Simulation summary

PBE+D3(BJ) gives zinc-blende aluminium antimonide a shear modulus (Hill average) of 30.64 GPa, a Young's modulus (Hill average) of 77.18 GPa, an elastic constant C11 of 81.84 GPa, an elastic constant C12 of 39.30 GPa and an elastic constant C44 of 39.13 GPa. Experimentally, AlSb (F-43m) has a shear modulus of 33 GPa (polycrystal, 298 K), a Young's modulus of 79.4 GPa (zincblende, isotropic polycrystal average), a C11 of 89.4 GPa (300 K), a C12 of 43.41 GPa (single crystal, 298 K) and a C44 of 41.6 GPa (300 K).
MACE-MPA-0 (machine-learned potential) predicts that La$_2$CuGa (P4/mmm, No. 123) has a shear modulus (Hill average) of 20.49 GPa, a Young's modulus (Hill average) of 53.83 GPa, an elastic constant C11 of 67.75 GPa, an elastic constant C12 of 33.97 GPa, an elastic constant C13 of 41.67 GPa and an elastic constant C33 of 63.89 GPa.
MACE-MPA-0 (machine-learned potential) predicts that ordered CdS$_{0.5}$Se$_{0.5}$ (P3m1, No. 156) has a shear modulus (Hill average) of 13.86 GPa, a Young's modulus (Hill average) of 37.63 GPa, an elastic constant C11 of 62.15 GPa, an elastic constant C12 of 37.08 GPa, an elastic constant C13 of 30.27 GPa and an elastic constant C33 of 78.34 GPa.
DFT (PBE) predicts that Cd3Be3SSe5 (P3m1) has a shear modulus (Hill average) of 22.82 GPa, a Young's modulus (Hill average) of 60.19 GPa, an elastic constant C11 of 79.29 GPa, an elastic constant C12 of 37.04 GPa and an elastic constant C13 of 35.52 GPa.
PET-MAD-S 1.6+D3(BJ) (machine-learned potential) gives YScAlN3 (P3m1) a shear modulus (Hill average) of 129.2 GPa, a Young's modulus (Hill average) of 316.9 GPa, an elastic constant C11 of 366.7 GPa, an elastic constant C12 of 124.5 GPa, an elastic constant C13 of 81.23 GPa and an elastic constant C33 of 428.7 GPa.
GFN1-xTB (tight binding) gives Mo$_3$ZrS$_8$ (P$\bar{6}$m2, No. 187) (remark: doubtful: it relaxed to a cell whose proportions differ from the given one's by over 8%) a shear modulus (Hill average) of 20.96 GPa, a Young's modulus (Hill average) of 55.63 GPa, an elastic constant C11 of 138.8 GPa, an elastic constant C12 of 51.16 GPa and an elastic constant C13 of 14.09 GPa.
PET-OMat-S (machine-learned potential) predicts that Be3MgS3Se (R3m) has a shear modulus (Hill average) of 39.29 GPa, a Young's modulus (Hill average) of 99.95 GPa, an elastic constant C11 of 133.5 GPa, an elastic constant C12 of 38.85 GPa, an elastic constant C13 of 35.14 GPa and an elastic constant C33 of 176.1 GPa.
MACE-MPA-0 (machine-learned potential) gives Cu$_2$GaAlO$_4$ (P$\bar{3}$m1, No. 164) a shear modulus (Hill average) of 64.24 GPa, a Young's modulus (Hill average) of 168.8 GPa, an elastic constant C11 of 232.9 GPa, an elastic constant C12 of 79.46 GPa, an elastic constant C13 of 86.83 GPa and an elastic constant C33 of 445.0 GPa.
PET-OMat-S (machine-learned potential) gives Hf$_3$W$_3$Ga$_2$ (R32, No. 155) a shear modulus (Hill average) of 25.68 GPa, a Young's modulus (Hill average) of 72.92 GPa, an elastic constant C11 of 216.5 GPa, an elastic constant C12 of 131.7 GPa, an elastic constant C13 of 132.4 GPa and an elastic constant C33 of 159.7 GPa.
MACE-MPA-0 (machine-learned potential) predicts that YIn$_2$AlN$_4$ (I4/mmm, No. 139) has a shear modulus (Hill average) of 93.98 GPa, a Young's modulus (Hill average) of 239.0 GPa, an elastic constant C11 of 253.1 GPa, an elastic constant C12 of 110.7 GPa, an elastic constant C13 of 133.1 GPa and an elastic constant C33 of 331.4 GPa.
PET-OMAD-S (machine-learned potential) gives Nb$_3$VC$_2$N$_2$ (R3m, No. 160) a shear modulus (Hill average) of 127.5 GPa, a Young's modulus (Hill average) of 333.3 GPa, an elastic constant C11 of 455.3 GPa, an elastic constant C12 of 175.0 GPa, an elastic constant C13 of 229.3 GPa and an elastic constant C33 of 410.6 GPa.
DFT-LDA gives GaAl$_2$As$_2$Sb (P3m1, No. 156) a shear modulus (Hill average) of 35.59 GPa, a Young's modulus (Hill average) of 90.45 GPa, an elastic constant C11 of 117.3 GPa, an elastic constant C12 of 42.08 GPa, an elastic constant C13 of 34.83 GPa and an elastic constant C33 of 133.5 GPa.